First-principles data

* amorphous SiO₂ with 4.1 OH per 100 Å² of surface, reaction O-[C3H9Si]* + HfCp2Cl2 → O-Hf(C5H5)2Cl* + [C3H9Si]Cl (HfCp2Cl2 = dichlorobis(cyclopentadienyl)hafnium) at a full inhibitor layer of (dimethylamino)trimethylsilane (bound by SiMe3(NMe2) + H* → SiC3H9* + C2H7N; 2.8 per nm²), 1.45 nm² cell: r²SCAN+rVV10 (remark: not checked against measurements; a higher saddle may lie on the way; one patch of a glass that a learned potential made; the slab has a lower form) transition-state level, with the zero of energy at the separated reactants 2.14 eV, E_a from the adsorbed state 2.77 eV
* W(110) (clean surface), reaction [C5H7N2]* + Mo(CO)6 → [C5H7N2]Mo(CO)5* + CO at a full inhibitor layer of 1,3-dimethylimidazol-2-ylidene (bound by IMe → C5H7N2* + ½ H2; 3.4 per nm²), 1.48 nm² cell: r²SCAN+rVV10 (remark: not checked against measurements; from a constrained structure, not a true saddle) transition-state level, with the zero of energy at the separated reactants 3.02 eV, E_a from the adsorbed state 3.57 eV
* bare Ru(0001), reaction Hf(NMe2)4 → Hf(NMe2)3* + NMe2* (Hf(NMe2)4 = tetrakis(dimethylamido)hafnium) at a full inhibitor layer of hexafluoroacetylacetone (enol) (bound by Hhfac → C5HO2F6* + ½ H2; 2.5 per nm²), 1.57 nm² cell: optB88-vdW//r²SCAN+rVV10 (remark: not checked against measurements; an unconfirmed saddle; the inhibitors move aside, over an unknown barrier) transition-state level, with the zero of energy at the separated reactants 1.00 eV, E_a from the adsorbed state 2.09 eV, inhibitor-induced shift in transition-state energy (inhibited minus uninhibited surface, each at its best site) 3.56 eV
* amorphous Si₃N₄, surface groups: 4.3 NH₂/nm² + 4.3 NH/nm², reaction RuO4 → RuO4* (in which the surface's Si-N bond parts) at a full inhibitor layer of octylphosphonic acid (bound by OctPO3H2 + NH2* → PC8H18O3* + NH3; 4.3 per nm²), less one molecule per cell,, 1.16 nm² cell: r²SCAN+rVV10 (remark: not checked against measurements; a structure isn't fully relaxed; from a constrained structure, not a true saddle; its edge-sharing tetrahedra may be unusually reactive; its electronic state is in doubt; one patch of a glass that a learned potential made; other bonds change too; the reference layer relaxed to a lower form; the slab has a lower form) transition-state level, with the zero of energy at the separated reactants 5.08 eV, E_a from the adsorbed state 5.49 eV, inhibitor-induced shift in transition-state energy (inhibited minus uninhibited surface, each at its best site) 4.68 eV